{"formula": "Mg2SSe", "sg": "#156", "case": "(11-20) slab, t_film = 10.4 Å", "xc": "HSE06@PBE", "conduction band minimum below the vacuum level [eV]": 3.02}